formula  system  functional  remark  result
O vacancy near the amorphous SiO₂/amorphous InGaZnO₄ interface (model 2)  1.3 Å deep in the a-InGaZnO₄ layer measured from interface 2, bonded to 2 In and 1 Zn  HSE06 hybrid DFT  one site in one model; one charge is only metastable; the glass itself may hold the carrier; a lower structure may be missing; this method missed its lab check  E(+2/0) − E_V, with E_V of amorphous InGaZnO₄ 2.74 eV; energy from the +2/0 transition level up to the amorphous InGaZnO₄ CBM -0.12 eV; E(+2/0) − E_V, with E_V of amorphous SiO₂ 3.48 eV; energy from the +2/0 transition level up to the amorphous SiO₂ CBM 3.99 eV
missing O atom near the interface of amorphous Al₂O₃ with amorphous InGaZnO₄  mixed Al/Ga/In coordination (1/1/1), 0.7 Å inside a-InGaZnO₄ from interface 2  r2SCAN meta-GGA  one site in one model; one charge is only metastable; not converged with the cell's size; a lower structure may be missing; the same calculation in HSE06 missed its lab check  E(+2/+1) − E_V, with E_V of amorphous InGaZnO₄ 3.18 eV